Calculations on TiRh in Cmmm with LDA yield a density of states within about 0.4 eV of the Fermi level of 0.999 states/eV per atom. Calculations on Ta₂GeSi₃ in P4/nmm with HSE yield a density of states within about 0.4 eV of the Fermi level of 0.231 states/eV per atom. With r2SCAN+D3(BJ), we obtain for Sc5Nb2O12 in C2/m a density of states within about 0.4 eV of the Fermi level of 0.061 states/eV per atom. With r²SCAN, we obtain for V₆Mo₃ZnSn₂ in Immm (remark: doubtful) a density of states within about 0.4 eV of the Fermi level of 0.826 states/eV per atom, a spin polarisation near the Fermi level of 35.88 % and a largest spin moment on one atom of 1.705 μB. With LDA, we obtain for A15 Mo₃Ir a density of states within about 0.4 eV of the Fermi level of 1.070 states/eV per atom. Calculations on NbW2Mo9 in Immm (+0.75% biaxial strain in the (010) plane) with r2SCAN+SOC yield a density of states within about 0.4 eV of the Fermi level of 0.534 states/eV per atom, an energy relative to the unstrained cell of 2.502 meV/atom and a mean in-plane stress, positive in tension of 3.313 GPa. With MS1, we obtain for NbRh₂Zn in Fmmm a density of states within about 0.4 eV of the Fermi level of 0.350 states/eV per atom. With GGA-PBEsol, we obtain for LaAl₃C₃ in P6₃/mmc a density of states within about 0.4 eV of the Fermi level of 0.225 states/eV per atom, a shear modulus (Hill average) of 118.5 GPa, a Young's modulus (Hill average) of 280.8 GPa, an elastic constant C11 of 292.5 GPa, an elastic constant C12 of 74.20 GPa and an elastic constant C13 of 70.77 GPa. With HSE, we obtain for MoRh2Cu in I4/mmm a density of states within about 0.4 eV of the Fermi level of 0.397 states/eV per atom and a highest zone-centre vibration of the computed cell of 256.1 cm⁻¹. Calculations on Ti₆HfNb₂In₃ in Cmmm (-1.2% biaxial strain in the (001) plane) with r²SCAN yield a density of states within about 0.4 eV of the Fermi level of 1.065 states/eV per atom, an energy relative to the unstrained cell of 2.271 meV/atom and a mean in-plane stress, positive in tension of -1.752 GPa. With HSE, we obtain for VSn in Cmmm a density of states within about 0.4 eV of the Fermi level of 0.475 states/eV per atom. With r²SCAN, we obtain for NbNi₂Ga in Immm a density of states within about 0.4 eV of the Fermi level of 0.625 states/eV per atom. Calculations on WIrNiSi₃ in Pmm2 with HSE yield a density of states within about 0.4 eV of the Fermi level of 0.417 states/eV per atom. With AM05, we obtain for TiPd3Si8 in Pm-3m a density of states within about 0.4 eV of the Fermi level of 0.406 states/eV per atom. Calculations on Cd₃HgBi₄As₄ in P3m1 with r2SCAN+SOC yield a density of states within about 0.4 eV of the Fermi level of 0.403 states/eV per atom and an energy of mixing from HgBiAs and CdBiAs in the P3m1 structure of 1.267 meV/atom. Calculations on Au₄O₃ in I4₁/amd with WC yield a density of states within about 0.4 eV of the Fermi level of 0.356 states/eV per atom. Calculations on CaTi₂Ir₃ in P4/mmm with SCAN+rVV10 yield a density of states within about 0.4 eV of the Fermi level of 0.513 states/eV per atom. With LDA, we obtain for CaAg2Se4 in I41/a (remark: doubtful: the average over energy may be far from the value at the Fermi level itself, and can even change the other way) a density of states within about 0.4 eV of the Fermi level of 0.318 states/eV per atom. With r²SCAN, we obtain for AlRhNiZn in Imm2 a density of states within about 0.4 eV of the Fermi level of 0.400 states/eV per atom and a highest zone-centre vibration of the computed cell of 321.6 cm⁻¹. Calculations on Ta2V2WRu in P4mm with LDA (VWN) yield a density of states within about 0.4 eV of the Fermi level of 0.697 states/eV per atom. Calculations on GaAl₃N₂As₂ in Cmm2 with HSE yield a density of states within about 0.4 eV of the Fermi level of 0.109 states/eV per atom. With LDA, we obtain for W₂Nb₂S₄Te₃Se in Pm a density of states within about 0.4 eV of the Fermi level of 0.428 states/eV per atom. With r2SCAN+rVV10, we obtain for BaSrAg4Ge2Si2 in Amm2 a density of states within about 0.4 eV of the Fermi level of 0.329 states/eV per atom and an energy of mixing from SrAg2GeSi and BaAg2GeSi in the I4mm structure of 5.341 meV/atom. With r²SCAN, we obtain for ReTiMo₂Te₈ in Pmm2 a density of states within about 0.4 eV of the Fermi level of 0.475 states/eV per atom, a spin polarisation near the Fermi level of 9.60 % and a largest spin moment on one atom of 0.544 μB. Calculations on Zr₃WSSe₇ in Pm with r²SCAN yield a density of states within about 0.4 eV of the Fermi level of 0.356 states/eV per atom. With optB88-vdW, we obtain for HfTi4S4Se6 in P3m1 a density of states within about 0.4 eV of the Fermi level of 0.349 states/eV per atom. With r²SCAN, we obtain for Cu₃RhAl₄ in Im3̄m a density of states within about 0.4 eV of the Fermi level of 0.216 states/eV per atom and a highest zone-centre vibration of the computed cell of 343.1 cm⁻¹. Calculations on WRh₃ in P6₃/mmc with r²SCAN yield a density of states within about 0.4 eV of the Fermi level of 0.684 states/eV per atom and a highest zone-centre vibration of the computed cell of 250.9 cm⁻¹. With HISS, we obtain for Zr₄Ti₄SiGe₃ in I4mm a density of states within about 0.4 eV of the Fermi level of 0.566 states/eV per atom and an energy of mixing from ZrTiSi and ZrTiGe in the P4/nmm structure of -0.309 meV/atom. With SCAN, we obtain for Ta4RhAu3 in I4/mmm a density of states within about 0.4 eV of the Fermi level of 0.591 states/eV per atom. With HISS, we obtain for Hf2Al in Amm2 a density of states within about 0.4 eV of the Fermi level of 0.379 states/eV per atom. With BEEF-vdW, we obtain for La₃P₂S in C2/m a density of states within about 0.4 eV of the Fermi level of 0.365 states/eV per atom.